First-principles data

Compound, Space group, System, Method, Remark, Strain normal to the (11-20) plane [%]
B4PAs2Sb, R3m, -0.5% biaxial strain in the (11-20) plane, HSE06, -, 0.150
LaPdCuZn, R3m, -2.4% biaxial strain in the (11-20) plane, r²SCAN, -, 2.257
MgIr2Sn2, P-3m1, +0.75% biaxial strain in the (11-20) plane, r²SCAN, -, -0.724
Sr2PdCu, R3m, -1% biaxial strain in the (11-20) plane, r²SCAN, -, 0.619
hexagonal Mn3Ge, -, +1.2% biaxial strain in the (11-20) plane, r²SCAN, -, -0.336
ordered In0.25Ga0.75P0.75Sb0.25, P3m1, -1.6% biaxial strain in the (11-20) plane, r²SCAN, -, 1.155
Ba2Ga3Si, P6/mmm, -1% biaxial strain in the (11-20) plane, r²SCAN, -, 0.387
NiAs-type IrSn, -, +1% biaxial strain in the (11-20) plane, r²SCAN, -, -1.333
CuZnAs, P63mc, +0.8% biaxial strain in the (11-20) plane, r²SCAN, -, -0.658
In7Sn2, P-31m, +1.6% biaxial strain in the (11-20) plane, r²SCAN, -, -1.127
Ga2AlN2P, P3m1, -1% biaxial strain in the (11-20) plane, r²SCAN, -, 0.634
Ga2Al4N5P, P3m1, +2.25% biaxial strain in the (11-20) plane, r²SCAN, -, -1.298
ordered Ga0.75Al0.25P0.25As0.75, R3m, +2.4% biaxial strain in the (11-20) plane, HSE06, -, -1.134
wurtzite GaP, P63mc, +0.5% biaxial strain in the (11-20) plane, r²SCAN, -, -0.249
Ni3In2Se2, R-3m, -2.25% biaxial strain in the (11-20) plane, r²SCAN, -, 2.309
CdHg4SeTe4, R3m, +4.5% biaxial strain in the (11-20) plane, r²SCAN, -, -3.722
wurtzite cadmium(II) sulfide, -, +0.5% biaxial strain in the (11-20) plane, r²SCAN, -, -0.573
HfTaGaC, P-3m1, +0.5% biaxial strain in the (11-20) plane, r²SCAN, -, -0.287
RuB, P-6m2, +2.4% biaxial strain in the (11-20) plane, r²SCAN, -, -1.349
hexagonal cadmium(II) selenide, -, -1% biaxial strain in the (11-20) plane, r²SCAN, -, 1.159
Hf2Mn3Ir, R-3m, -2% biaxial strain in the (11-20) plane, r²SCAN, not the ground state, 0.928
AlB2-type chromium diboride, -, +2.25% biaxial strain in the (11-20) plane, r²SCAN, -, -0.793
CrSnO2, P63/mmc, +0.75% biaxial strain in the (11-20) plane, r²SCAN, -, -0.595
NiAs-type BaO, P63/mmc, -2% biaxial strain in the (11-20) plane, HSE06, -, 1.854